Computed values

We ran r2SCAN, of the electrons alone, at long wavelengths on monoclinic potassium magnesium phosphate (KMgPO4) (space group P2_1) and found that its double refraction is 0.014 and its real part of the refractive index is 1.513. We ran r2SCAN, of the electrons alone, at long wavelengths on monoclinic InGe2P (space group Cm) and found that its double refraction is 0.135 and its real part of the refractive index is 3.609. We ran r2SCAN, of the electrons alone, at long wavelengths on monoclinic ZnNa4O3 (space group Cc) and found that its double refraction is 0.078 and its real part of the refractive index is 1.748. We ran r2SCAN+U, of the electrons alone, at long wavelengths on monoclinic silver metavanadate (AgVO3) (space group Pm) and found that its double refraction is 0.200 and its real part of the refractive index is 2.377. We ran r2SCAN, of the electrons alone, at long wavelengths on orthorhombic niobium oxyphosphate (NbO(PO4)) (space group Pna2_1) and found that its double refraction is 0.173 and its real part of the refractive index is 1.822. When tetragonal AlNaTe2 (space group I4/mcm) is calculated with r2SCAN, of the electrons alone, at long wavelengths, the double refraction is 0.293 and the real part of the refractive index is 2.573. When SmAc3Be4O10 (space group P1) is calculated with r2SCAN, of the electrons alone, at long wavelengths, the double refraction is 0.046 and the real part of the refractive index is 2.007. We ran r2SCAN, of the electrons alone, at long wavelengths on trigonal Ti4La4PbO15 (space group P-3c1) and found that its double refraction is 0.148 and its real part of the refractive index is 2.422. We ran r2SCAN, of the electrons alone, at long wavelengths on NaNbO3 (space group R3c) and found that its double refraction is 0.080 and its real part of the refractive index is 2.185. We ran r2SCANh, of the electrons alone, at long wavelengths on LiGaTi2O6 (space group R3) and found that its double refraction is 0.106 and its real part of the refractive index is 2.197. When monoclinic In3AsSe3 (space group Cm) is calculated with r2SCAN, of the electrons alone, at long wavelengths, the double refraction is 0.124 and the real part of the refractive index is 2.824. When pyrochlore lutetium titanate (space group Fd-3m) is calculated with HSE06, of the electrons alone, at long wavelengths, the double refraction is 0.000 and the real part of the refractive index is 2.214. When monoclinic Bi3NaS5 (space group C2/m) is calculated with r2SCAN, of the electrons alone, at long wavelengths, the double refraction is 0.482 and the real part of the refractive index is 3.164. We ran r2SCAN, of the electrons alone, at long wavelengths on orthorhombic Ti2CdO5 (space group Cmcm) and found that its double refraction is 0.150 and its real part of the refractive index is 2.364. We ran r2SCAN, of the electrons alone, at long wavelengths on SnBrF (space group P21/c) and found that its double refraction is 0.126 and its real part of the refractive index is 2.000. We ran r2SCAN, of the electrons alone, at long wavelengths on rhombohedral TaNa3SeS3 (space group R3c) and found that its double refraction is 0.048 and its real part of the refractive index is 2.124.